Simulation summary

Q: What does hybrid DFT (HSE06) give for Ho₃Au₃Sb₄ (I4̄3d) (remark: 4f levels left out)?
A: The theoretical Eg^dir is 1.14 eV and the theoretical E_gap with SO coupling is 0.88 eV.

Q: What does hybrid DFT (HSE06) give for SrMg₂Bi₂ (P3̄m1)?
A: The theoretical Eg^dir is 1.07 eV, the theoretical E_gap with SO coupling is 0.42 eV, the ρ is 5.74 g/cc and the E_hull (compound itself excluded from the hull) is -104 meV per atom.